CaTiF6 in C2/m was studied in SevenNet-l3i5 (machine-learned potential), where its enthalpy of formation equals -3.70 eV per atom.
Neutral V_S (next to 2 Pt and 1 Ta) in TaPt₂S₂Se₄ in Cm (27-atom host supercell, chemical potentials taken from the elemental phases) was studied in DFT-r2SCAN (remark: doubtful: it includes the strain energy of another functional's geometry), where its defect formation energy equals 1.79 eV.
Neutral V_Mn in MnFe₂Ni intermetallic in P-6m2 (36-atom supercell) was studied in N12, where its near-Fermi-level density of states (DOS, window half-width ≈ 0.4 eV) equals 1.593 states/eV per atom, its spin polarization around the Fermi energy equals -25.43 % and its highest spin moment of any atom equals 2.897 μ_B.
Within MS-B86bl, a (11-20)-oriented surface of sodium lithium zinc telluride NaLiZnTe₂ in P3m1 (8.8 Å thick film) is found to have a VBM depth below vacuum of 5.00 eV.
Within DFT (LDA), a neutral Br-on-In antisite (site 2 of 2) in CaIn2PbBr6 in R3 (30-atom cell, from the pure elements) (remark: doubtful: it includes the strain energy of another functional's geometry) is found to have a defect formation energy of 1.35 eV.
Within HSE06+D3(BJ), Se_S (site 3 of 6) in hafnium tantalum tin sulfide HfTaSnS₆ in P3m1 (1 out of 24) is found to have a near-Fermi-level density of states (DOS, window half-width ≈ 0.4 eV) of 0.183 states/eV per atom.
MnFe₂Co₄Pd₂ intermetallic in P3m1 was studied in DFT-HSE06, where its near-Fermi-level density of states (DOS, window half-width ≈ 0.4 eV) equals 0.342 states/eV per atom, its spin polarization around the Fermi energy equals -33.74 % and its highest spin moment of any atom equals 3.970 μ_B.
Within DFT (LDA), a (110)-oriented slab of MgTi₂Mo intermetallic (ca. 9 Å thick, in the ordered crystal's own setting, outermost Mg sites occupied by Cd) is found to have a workfunction of 4.60 eV.
La₃Rh₂In₂Ga intermetallic in Amm2 was studied in DFT-HSE06, where its enthalpy of formation equals -0.76 eV per atom.
WRh₃Al₂ intermetallic in P4/mmm was studied in PET-OMat-S (machine-learned potential), where its bulk modulus B equals 225 GPa.
La₄H₈BrCl₃ in Pm was studied in rev-vdW-DF2, where its V/N equals 17.5 Å3/atom.
Within GFN1-xTB (tight binding), Al₄NPAs₂ in Pmm2 is found to have a G_VRH of 32.49 GPa, an E_VRH of 84.61 GPa, a frequency of the highest optical mode at Γ in the computed cell of 478.7 cm⁻¹, a ν_H of 0.302, an empirically estimated Vickers hardness of 4.906 GPa and a longitudinal sound speed in the polycrystalline material of 5.845 km s⁻¹.
Within AM05, Te substituting for P in MgNiP in P63/mmc (1 in 8) is found to have a near-Fermi-level density of states (DOS, window half-width ≈ 0.4 eV) of 0.452 states/eV per atom.
La2PbI2 in P-3m1 was studied in optB86b-vdW, where its V/N equals 40.2 Å3/atom.
Within DFT-PBEsol, neutral V_S in BaZnS₂O₈ in P-3 (36-atom host supercell, chemical potentials taken from the elemental phases) is found to have a defect formation energy of 13.75 eV.
Within MACE-MPA-0 (machine-learned potential), Pd2AgZn in P4/mmm is found to have a bulk modulus B of 120 GPa.